{"formula": "diamond cubic Si", "sg": "Fd-3m", "case": "Pd on Si's site, charge -1, spin 1/2, about C1 symmetry, nucleus: Si with 4 Si at 2.35 to 2.36 Å, 5.97 Å from the atom with the most spin", "xc": "HSE", "remark": "not the lowest state that a search found; the ground state is unsure; the isotropic part lacks core polarization", "A_iso(²⁹Si) [MHz]": -31.9, "anisotropic ²⁹Si hyperfine constant b (A∥ = a + 2b) [MHz]": -4.24}
{"formula": "4H-SiC", "case": "N–F complex (N_C–F_C), 4H polytype, charge +1, spin 1/2, on the hexagonal site of C and the quasi-cubic site of C, about C1 symmetry, nucleus: Si with 3 C at 1.87 to 1.98 Å, 3.21 Å from the atom with the most spin", "xc": "PBEsol on HSE06 geometries", "remark": "this charge is never the stable one; rough, as it's sensitive to the k-mesh; the isotropic part lacks core polarization", "A_iso(²⁹Si) [MHz]": -121, "anisotropic ²⁹Si hyperfine constant b (A∥ = a + 2b) [MHz]": -9.64}
{"formula": "beta-Si3N4", "case": "H–Ti complex (H_i–Ti_Si), charge 0, spin 1/2, about Cs symmetry, nucleus: Si with 4 N at 1.69 to 1.76 Å, 2.96 Å from the atom with the most spin, mean of 2 alike", "xc": "DD-PBE0 on HSE06 geometries", "remark": "the isotropic part lacks core polarization", "A_iso(²⁹Si) [MHz]": -4.78, "anisotropic ²⁹Si hyperfine constant b (A∥ = a + 2b) [MHz]": 0.38}